First-principles data

| crystal | space group | method | remark | average altermagnetic spin splitting (HSE06) [eV] |
|---|---|---|---|---|
| manganese monoxide | Pbca, no. 61 | a test of r2SCAN+U's magnetic order (no splitting calculated) | - | 0.000 |
| BiNiO2F | Cm | hybrid DFT (HSE06) | - | 0.071 |
| Fe2VO5 | C2/c, no. 15 | hybrid DFT (HSE06) | - | 0.240 |
| SrFe2O4 | P21, no. 4 | hybrid DFT (HSE06) | - | 0.015 |
| CuGaVO5 | Pnma, no. 62 | a study of an altermagnet's splitting in HSE06 (with r2SCAN+U's k-mesh correction) | from a coarse k-mesh | 0.010 |
| Mn(SH)Br | Pmn21, no. 31 | hybrid DFT (HSE06) | - | 0.124 |
| orthorhombic CrVO4 | Cmcm | a study of an altermagnet's splitting in HSE06 (with r2SCAN+U's k-mesh correction) | from a coarse k-mesh | 0.025 |
| LiNbO3-type FeInO3 | R3c, no. 161 | hybrid DFT (HSE06) | - | 0.041 |
| NiTeO4 | P-421m, no. 113 | a test of r2SCAN+U's magnetic order (no splitting calculated) | not an altermagnet | 0.000 |
| RbVO2 | Ima2, no. 46 | a test of r2SCAN+U's magnetic order (no splitting calculated) | not an altermagnet | 0.000 |
| LaMo2O6 | P21, no. 4 | a test of r2SCAN+U's magnetic order (no splitting calculated) | not an altermagnet | 0.000 |
| Fe2O2(TeO3) | P21/c, no. 14 | a test of r2SCAN+U's magnetic order (no splitting calculated) | - | 0.000 |